crystal & system & method & remark & energy of the heaped or upright form less the flat-lying form [eV] \\
\hline
Sb_6 cluster on H-terminated 4H-SiC(0001) (one H per top-layer Si atom) & no reaction with the surface & rev-vdW-DF2 & the same calculation in r2SCAN+rVV10 missed its lab check; the flat form isn't level & -1.69 \\
Fe cluster with 5 atoms on Ti(0001) & no reaction with the surface & RPBE & the same calculation in r2SCAN+rVV10 missed its lab check; a larger cell may hold a lower, longer shape; the slab's magnetism may be an artefact; its magnetic state differs between methods & 1.63 \\
a 5-atom Ta cluster on bare RuAl(110) & unreacted with the surface & r2SCAN+rVV10 & this method missed its lab check; the slab's magnetism may be an artefact & 0.78 \\
molybdenum cluster (n = 4) on a bare monoclinic-phase WO$_3$(001) substrate & no reaction with the surface & rev-vdW-DF2 & the same calculation in r2SCAN+rVV10 missed its lab check; an atom lies within the surface; may include a change of the surface itself; the two forms lie at unlike depths, so it's no preference of shape & 0.29 \\
3-atom In cluster on CH$_3$-terminated Si(111), with one CH$_3$ per top-layer Si atom & no reaction with the surface & rev-vdW-DF2 & the same calculation in r2SCAN+rVV10 missed its lab check & 0.04 \\
a 5-atom Zn cluster on bare β-Si3N4(0001) & unreacted with the surface & r2SCAN+rVV10 & this method missed its lab check; the surface is metastable, as it has a lower form & 0.58 \\
Zn_3 cluster on Ru(0001) fully covered with H occupying the fcc hollow sites & no reaction with the surface & RPBE & the same calculation in r2SCAN+rVV10 missed its lab check & -0.07 \\
a 5-atom Pd cluster on monolayer 1T-SnS2 & unreacted with the surface & r2SCAN+rVV10 & this method missed its lab check; rests on an intact structure that is metastable against reacting with the surface; the flat form isn't level & 0.77 \\